DFT results

Compound, Space group, Method, Result
CoFe5MnNi5, Cm, PBEsol, density ρ 8.751 g/cm³; average nearest-neighbor distance 2.453 Å; lattice parameter a 10.54 Å; lattice parameter b 3.509 Å; c 7.832 Å; conventional unit-cell parameter β 115.9 degrees
Hf6Pt3ReW2, Cmmm, r2SCAN, density ρ 17.04 g/cm³; average nearest-neighbor distance 2.842 Å; lattice parameter a 4.712 Å; lattice parameter b 14.13 Å; c 6.470 Å; mean separation ⟨d⟩ between rhenium and its 8 closest neighbors 2.831 Å
Hg3SeTe4Zn2, C2, r2SCAN, density ρ 7.031 g/cm³; average nearest-neighbor distance 2.632 Å; lattice parameter a 13.97 Å; lattice parameter b 6.314 Å; c 9.931 Å; conventional unit-cell parameter β 134.5 degrees
Ag3PtTa, Cm, r2SCAN, density ρ 13.89 g/cm³; average nearest-neighbor distance 2.732 Å; lattice parameter a 8.908 Å; lattice parameter b 3.901 Å; c 6.520 Å; conventional unit-cell parameter β 132.4 degrees
Mo12Pb3Rh, Fm-3, r2SCAN, density ρ 11.64 g/cm³; average nearest-neighbor distance 2.609 Å; lattice parameter a 10.23 Å; mean separation ⟨d⟩ between rhodium and its 12 closest neighbors 2.770 Å; mean separation ⟨d⟩ between lead and its 12 closest neighbors 2.890 Å
Lu4SnGe3O14, R-3m, r2SCAN, density ρ 8.471 g/cm³; average nearest-neighbor distance 1.976 Å; lattice parameter a 7.042 Å; c 17.26 Å; mean separation ⟨d⟩ between tin and its 6 closest neighbors 2.042 Å; mean separation ⟨d⟩ between germanium and its 6 closest neighbors 1.903 Å
GeSi6Sn5, P1, PBEsol, density ρ 5.122 g/cm³; average nearest-neighbor distance 2.508 Å; lattice parameter a 6.101 Å; lattice parameter b 6.126 Å; c 7.242 Å; mean separation ⟨d⟩ between germanium and its 4 closest neighbors 2.611 Å
AgLaLi2Y2, I4mm, r2SCAN, density ρ 4.646 g/cm³; average nearest-neighbor distance 3.180 Å; lattice parameter a 5.224 Å; c 22.97 Å; mean separation ⟨d⟩ between silver and its 13 closest neighbors 3.382 Å; mean separation ⟨d⟩ between lithium and its 13 closest neighbors 3.422 Å
Al4BaGe4Sr, Cmmm, PBEsol, density ρ 4.693 g/cm³; average nearest-neighbor distance 2.756 Å; lattice parameter a 5.999 Å; lattice parameter b 12.29 Å; c 5.982 Å; mean separation ⟨d⟩ between barium and its 16 closest neighbors 3.553 Å
In4PdPt3, Im-3m, r2SCAN, density ρ 13.56 g/cm³; average nearest-neighbor distance 2.839 Å; lattice parameter a 6.557 Å; mean separation ⟨d⟩ between palladium and its 8 closest neighbors 2.839 Å; mean separation ⟨d⟩ between platinum and its 8 closest neighbors 2.839 Å
HfMo2Si4Zr3, Amm2, r2SCAN, density ρ 7.394 g/cm³; average nearest-neighbor distance 2.556 Å; lattice parameter a 3.786 Å; lattice parameter b 9.479 Å; c 9.468 Å; mean separation ⟨d⟩ between hafnium and its 6 closest neighbors 2.740 Å
Rb2CuAuI4Br2, Fmmm, HSE06, density ρ 4.651 g/cm³; average nearest-neighbor distance 2.820 Å; lattice parameter a 11.14 Å; lattice parameter b 11.61 Å; c 12.13 Å; average distance from I to the nearest atom 2.558 Å
Co6IrRh3Ru4, Pm, PBEsol, density ρ 12.02 g/cm³; average nearest-neighbor distance 2.535 Å; lattice parameter a 4.539 Å; lattice parameter b 2.621 Å; c 14.70 Å; conventional unit-cell parameter β 95.92 degrees
BCu2GaS3Se, Cc, r2SCAN, density ρ 4.654 g/cm³; average nearest-neighbor distance 2.082 Å; lattice parameter a 10.04 Å; lattice parameter b 7.374 Å; c 7.381 Å; conventional unit-cell parameter β 90.61 degrees
Ag2Al6Co6CuIr, I4mm, r2SCAN, density ρ 7.714 g/cm³; average nearest-neighbor distance 2.517 Å; lattice parameter a 4.317 Å; c 22.80 Å; mean separation ⟨d⟩ between copper and its 10 closest neighbors 2.556 Å; mean separation ⟨d⟩ between iridium and its 10 closest neighbors 2.561 Å
AlGaNb2O8, Cm, HSE06, density ρ 4.722 g/cm³; average nearest-neighbor distance 1.867 Å; lattice parameter a 12.30 Å; lattice parameter b 3.774 Å; c 6.533 Å; conventional unit-cell parameter β 107.7 degrees